Calculated properties

formula; symmetry; system; method; binding energy of one added He atom [eV]; volume that one added He atom takes up [Å³]; change of the cell's net moment with one He atom added [μB]
magnesium metasilicate; P-1; point defect He(i); r2SCAN; -0.72; 15.1; 0.00
Zr4N5; C2/m; point defect He(i); r2SCAN; -0.68; 1.6; 0.00
Ta5Ga3; I4/mcm; point defect He(i); r2SCAN; -2.96; 6.8; 0.00
Zr2CuGe4; Cmcm; point defect He(i); r2SCAN; -2.73; 7.8; 0.00